Calculated properties

| Crystal | Space group | Functional | Result |
|---|---|---|---|
| RhOF | Pmmn, No. 59 | r²SCAN+rVV10 | 11 component of the elastic stiffness tensor in Voigt notation 293 GPa; 12 component of the elastic stiffness tensor in Voigt notation 39.7 GPa; 13 component of the elastic stiffness tensor in Voigt notation 41.9 GPa; 22 component of the elastic stiffness tensor in Voigt notation 449 GPa; 23 component of the elastic stiffness tensor in Voigt notation 21.6 GPa; 33 component of the elastic stiffness tensor in Voigt notation 77.9 GPa |
| Mg<sub>8</sub>PtAg<sub>2</sub> | C2/m, No. 12 | r2SCAN meta-GGA | 44 component of the elastic stiffness tensor in Voigt notation 37.2 GPa; 55 component of the elastic stiffness tensor in Voigt notation 17.7 GPa; 66 component of the elastic stiffness tensor in Voigt notation 22.0 GPa; 15 component of the elastic stiffness tensor in Voigt notation -7.6 GPa; 25 component of the elastic stiffness tensor in Voigt notation -0.2 GPa; 35 component of the elastic stiffness tensor in Voigt notation 6.4 GPa |
| ThRhBi | F-43m | r²SCAN+rVV10 | 11 component of the elastic stiffness tensor in Voigt notation 205 GPa; 12 component of the elastic stiffness tensor in Voigt notation 71.1 GPa; 44 component of the elastic stiffness tensor in Voigt notation 35.4 GPa |
| La<sub>2</sub>Te<sub>2</sub>S | Cmc2<sub>1</sub>, No. 36 | r²SCAN+rVV10 | 44 component of the elastic stiffness tensor in Voigt notation 20.5 GPa; 55 component of the elastic stiffness tensor in Voigt notation 27.5 GPa; 66 component of the elastic stiffness tensor in Voigt notation 27.5 GPa |
| Rb<sub>2</sub>TiSi<sub>6</sub>O<sub>15</sub> | Cc, No. 9 | r2SCAN meta-GGA | 46 component of the elastic stiffness tensor in Voigt notation -8.2 GPa |
| SrHCl3 | P21/c | r2SCAN meta-GGA | 11 component of the elastic stiffness tensor in Voigt notation 38.6 GPa; 12 component of the elastic stiffness tensor in Voigt notation 22.0 GPa; 13 component of the elastic stiffness tensor in Voigt notation 25.6 GPa; 22 component of the elastic stiffness tensor in Voigt notation 36.4 GPa; 23 component of the elastic stiffness tensor in Voigt notation 19.9 GPa; 33 component of the elastic stiffness tensor in Voigt notation 44.4 GPa |
| W(PO4)2 | P-3m1 | r²SCAN+rVV10 | 11 component of the elastic stiffness tensor in Voigt notation 295 GPa; 12 component of the elastic stiffness tensor in Voigt notation 98.2 GPa; 13 component of the elastic stiffness tensor in Voigt notation 44.3 GPa; 33 component of the elastic stiffness tensor in Voigt notation 67.8 GPa; 44 component of the elastic stiffness tensor in Voigt notation 62.1 GPa; 14 component of the elastic stiffness tensor in Voigt notation -16.0 GPa |
| Ti<sub>3</sub>Ga<sub>4</sub> | I4/mmm, No. 139 | r2SCAN meta-GGA | 11 component of the elastic stiffness tensor in Voigt notation 211 GPa; 12 component of the elastic stiffness tensor in Voigt notation 100 GPa; 13 component of the elastic stiffness tensor in Voigt notation 73.8 GPa; 33 component of the elastic stiffness tensor in Voigt notation 177 GPa; 44 component of the elastic stiffness tensor in Voigt notation 62.9 GPa; 66 component of the elastic stiffness tensor in Voigt notation 122 GPa |
| Y<sub>4</sub>GaTe<sub>2</sub>S | P2/m, No. 10 | r²SCAN+rVV10 | 44 component of the elastic stiffness tensor in Voigt notation 58.3 GPa; 55 component of the elastic stiffness tensor in Voigt notation 57.5 GPa; 66 component of the elastic stiffness tensor in Voigt notation 45.0 GPa; 15 component of the elastic stiffness tensor in Voigt notation -19.2 GPa; 25 component of the elastic stiffness tensor in Voigt notation 20.5 GPa; 35 component of the elastic stiffness tensor in Voigt notation 1.3 GPa |
| ZrMnSi | Pnma, No. 62 | r2SCAN meta-GGA | 11 component of the elastic stiffness tensor in Voigt notation 255 GPa; 12 component of the elastic stiffness tensor in Voigt notation 92.9 GPa; 13 component of the elastic stiffness tensor in Voigt notation 46.9 GPa; 22 component of the elastic stiffness tensor in Voigt notation 225 GPa; 23 component of the elastic stiffness tensor in Voigt notation 75.8 GPa; 33 component of the elastic stiffness tensor in Voigt notation 238 GPa |
| zinc monoarsenide | P-1, No. 2 | r2SCAN meta-GGA | 11 component of the elastic stiffness tensor in Voigt notation 144 GPa; 12 component of the elastic stiffness tensor in Voigt notation 57.3 GPa; 13 component of the elastic stiffness tensor in Voigt notation 16.3 GPa; 22 component of the elastic stiffness tensor in Voigt notation 142 GPa; 23 component of the elastic stiffness tensor in Voigt notation 18.1 GPa; 33 component of the elastic stiffness tensor in Voigt notation 96.3 GPa |
| Gd<sub>3</sub>ONSe<sub>2</sub> | C2/m, No. 12 | r2SCAN meta-GGA | 44 component of the elastic stiffness tensor in Voigt notation 54.7 GPa; 55 component of the elastic stiffness tensor in Voigt notation 26.7 GPa; 66 component of the elastic stiffness tensor in Voigt notation 49.7 GPa; 15 component of the elastic stiffness tensor in Voigt notation 11.7 GPa; 25 component of the elastic stiffness tensor in Voigt notation 9.6 GPa; 35 component of the elastic stiffness tensor in Voigt notation 23.6 GPa |
| ordered Sr<sub>0.5</sub>Ca<sub>0.5</sub>MgAg<sub>2</sub> | R-3m, No. 166 | r2SCAN meta-GGA | 11 component of the elastic stiffness tensor in Voigt notation 79.0 GPa; 12 component of the elastic stiffness tensor in Voigt notation 39.2 GPa; 13 component of the elastic stiffness tensor in Voigt notation 21.7 GPa; 33 component of the elastic stiffness tensor in Voigt notation 37.7 GPa; 44 component of the elastic stiffness tensor in Voigt notation 16.5 GPa; 14 component of the elastic stiffness tensor in Voigt notation -2.9 GPa |
| pyrite iridium ditelluride | - | r2SCAN meta-GGA | 11 component of the elastic stiffness tensor in Voigt notation 223 GPa; 12 component of the elastic stiffness tensor in Voigt notation 69.2 GPa; 44 component of the elastic stiffness tensor in Voigt notation 52.4 GPa |
| ordered Zr<sub>0.25</sub>Ti<sub>0.75</sub>Ru | Pmmm, No. 47 | r2SCAN meta-GGA | 44 component of the elastic stiffness tensor in Voigt notation 149 GPa; 55 component of the elastic stiffness tensor in Voigt notation 84.9 GPa; 66 component of the elastic stiffness tensor in Voigt notation 85.9 GPa |
| CrTi<sub>2</sub>S<sub>4</sub> | C2/m, No. 12 | r2SCAN meta-GGA | 11 component of the elastic stiffness tensor in Voigt notation 154 GPa; 12 component of the elastic stiffness tensor in Voigt notation 44.0 GPa; 13 component of the elastic stiffness tensor in Voigt notation 26.3 GPa; 22 component of the elastic stiffness tensor in Voigt notation 172 GPa; 23 component of the elastic stiffness tensor in Voigt notation 30.9 GPa; 33 component of the elastic stiffness tensor in Voigt notation 163 GPa |
| Pd6Cu3Ag2 | R-3m | r2SCAN meta-GGA | 11 component of the elastic stiffness tensor in Voigt notation 252 GPa; 12 component of the elastic stiffness tensor in Voigt notation 116 GPa; 13 component of the elastic stiffness tensor in Voigt notation 112 GPa; 33 component of the elastic stiffness tensor in Voigt notation 265 GPa; 44 component of the elastic stiffness tensor in Voigt notation 46.2 GPa; 14 component of the elastic stiffness tensor in Voigt notation -23.6 GPa |
| NiIr<sub>5</sub> | Cm, No. 8 | r2SCAN meta-GGA | 44 component of the elastic stiffness tensor in Voigt notation 164 GPa; 55 component of the elastic stiffness tensor in Voigt notation 140 GPa; 66 component of the elastic stiffness tensor in Voigt notation 118 GPa; 15 component of the elastic stiffness tensor in Voigt notation -42.3 GPa; 25 component of the elastic stiffness tensor in Voigt notation -5.4 GPa; 35 component of the elastic stiffness tensor in Voigt notation 33.7 GPa |
| Mg3RhPd | Cmcm | r2SCAN meta-GGA | 44 component of the elastic stiffness tensor in Voigt notation 66.3 GPa; 55 component of the elastic stiffness tensor in Voigt notation 45.9 GPa; 66 component of the elastic stiffness tensor in Voigt notation 66.1 GPa |
| C<sub>12</sub>H<sub>8</sub>Hg<sub>2</sub>I<sub>4</sub>N<sub>6</sub> | P-1, No. 2 | r²SCAN+rVV10 | 24 component of the elastic stiffness tensor in Voigt notation -4.2 GPa; 25 component of the elastic stiffness tensor in Voigt notation 1.3 GPa; 26 component of the elastic stiffness tensor in Voigt notation -4.2 GPa; 34 component of the elastic stiffness tensor in Voigt notation 2.1 GPa; 35 component of the elastic stiffness tensor in Voigt notation 0.1 GPa; 36 component of the elastic stiffness tensor in Voigt notation 0.2 GPa |
| PtRhF<sub>6</sub> | P-1, No. 2 | r2SCAN meta-GGA | 24 component of the elastic stiffness tensor in Voigt notation -20.0 GPa; 25 component of the elastic stiffness tensor in Voigt notation 6.4 GPa; 26 component of the elastic stiffness tensor in Voigt notation -3.7 GPa; 34 component of the elastic stiffness tensor in Voigt notation 7.7 GPa; 35 component of the elastic stiffness tensor in Voigt notation -6.5 GPa; 36 component of the elastic stiffness tensor in Voigt notation -4.4 GPa |
| Sr2NF | R-3m | r2SCAN meta-GGA | 11 component of the elastic stiffness tensor in Voigt notation 130 GPa; 12 component of the elastic stiffness tensor in Voigt notation 35.9 GPa; 13 component of the elastic stiffness tensor in Voigt notation 34.2 GPa; 33 component of the elastic stiffness tensor in Voigt notation 88.3 GPa; 44 component of the elastic stiffness tensor in Voigt notation 32.2 GPa; 14 component of the elastic stiffness tensor in Voigt notation -1.5 GPa |
| jeppeite (potassium hexatitanate) | C2/m, No. 12 | r2SCAN meta-GGA | 44 component of the elastic stiffness tensor in Voigt notation 72.3 GPa; 55 component of the elastic stiffness tensor in Voigt notation 45.1 GPa; 66 component of the elastic stiffness tensor in Voigt notation 54.9 GPa; 15 component of the elastic stiffness tensor in Voigt notation 9.9 GPa; 25 component of the elastic stiffness tensor in Voigt notation 3.9 GPa; 35 component of the elastic stiffness tensor in Voigt notation 20.9 GPa |
| Ca<sub>6</sub>NiN<sub>5</sub> | P6<sub>3</sub>/mcm, No. 193 | r2SCAN meta-GGA | 11 component of the elastic stiffness tensor in Voigt notation 138 GPa; 12 component of the elastic stiffness tensor in Voigt notation 75.0 GPa; 13 component of the elastic stiffness tensor in Voigt notation 41.0 GPa; 33 component of the elastic stiffness tensor in Voigt notation 170 GPa; 44 component of the elastic stiffness tensor in Voigt notation 30.0 GPa |
| C<sub>5</sub>H<sub>10</sub>Cl<sub>3</sub>MoO<sub>2</sub> | P-1, No. 2 | r²SCAN+rVV10 | 44 component of the elastic stiffness tensor in Voigt notation 10.4 GPa; 55 component of the elastic stiffness tensor in Voigt notation 5.3 GPa; 66 component of the elastic stiffness tensor in Voigt notation 5.7 GPa; 14 component of the elastic stiffness tensor in Voigt notation -0.2 GPa; 15 component of the elastic stiffness tensor in Voigt notation 2.4 GPa; 16 component of the elastic stiffness tensor in Voigt notation -0.6 GPa |
| Ag<sub>2</sub>CrF<sub>8</sub> | P-1, No. 2 | r2SCAN meta-GGA | 45 component of the elastic stiffness tensor in Voigt notation -0.1 GPa; 46 component of the elastic stiffness tensor in Voigt notation -1.1 GPa; 56 component of the elastic stiffness tensor in Voigt notation 0.0 GPa |
| MoMnGaN | P-3m1, No. 164 | r2SCAN meta-GGA | 11 component of the elastic stiffness tensor in Voigt notation 231 GPa; 12 component of the elastic stiffness tensor in Voigt notation 131 GPa; 13 component of the elastic stiffness tensor in Voigt notation 106 GPa; 33 component of the elastic stiffness tensor in Voigt notation 295 GPa; 44 component of the elastic stiffness tensor in Voigt notation 83.4 GPa; 14 component of the elastic stiffness tensor in Voigt notation -3.5 GPa |
| Nd<sub>3</sub>Co<sub>3</sub>Ga | Cmcm, No. 63 | r2SCAN meta-GGA | 44 component of the elastic stiffness tensor in Voigt notation 18.7 GPa; 55 component of the elastic stiffness tensor in Voigt notation 12.1 GPa; 66 component of the elastic stiffness tensor in Voigt notation 21.3 GPa |
| Ca<sub>6</sub>IrAu | P-31c, No. 163 | r2SCAN meta-GGA | 11 component of the elastic stiffness tensor in Voigt notation 37.5 GPa; 12 component of the elastic stiffness tensor in Voigt notation 17.0 GPa; 13 component of the elastic stiffness tensor in Voigt notation 16.6 GPa; 33 component of the elastic stiffness tensor in Voigt notation 42.8 GPa; 44 component of the elastic stiffness tensor in Voigt notation 12.4 GPa; 15 component of the elastic stiffness tensor in Voigt notation -1.3 GPa |
| NH<sub>4</sub>NaMnP<sub>2</sub>O<sub>7</sub>·3H<sub>2</sub>O | Cc, No. 9 | r²SCAN+U | 11 component of the elastic stiffness tensor in Voigt notation 95.2 GPa; 12 component of the elastic stiffness tensor in Voigt notation 28.6 GPa; 13 component of the elastic stiffness tensor in Voigt notation 31.6 GPa; 22 component of the elastic stiffness tensor in Voigt notation 70.4 GPa; 23 component of the elastic stiffness tensor in Voigt notation 28.6 GPa; 33 component of the elastic stiffness tensor in Voigt notation 87.1 GPa |
| LaScSe<sub>2</sub> | R-3m, No. 166 | r2SCAN meta-GGA | 11 component of the elastic stiffness tensor in Voigt notation 124 GPa; 12 component of the elastic stiffness tensor in Voigt notation 38.4 GPa; 13 component of the elastic stiffness tensor in Voigt notation 70.6 GPa; 33 component of the elastic stiffness tensor in Voigt notation 106 GPa; 44 component of the elastic stiffness tensor in Voigt notation 62.4 GPa; 14 component of the elastic stiffness tensor in Voigt notation 26.9 GPa |
| RbSc<sub>3</sub>F<sub>10</sub> | Pmma, No. 51 | r2SCAN meta-GGA | 44 component of the elastic stiffness tensor in Voigt notation 27.5 GPa; 55 component of the elastic stiffness tensor in Voigt notation 20.8 GPa; 66 component of the elastic stiffness tensor in Voigt notation 17.9 GPa |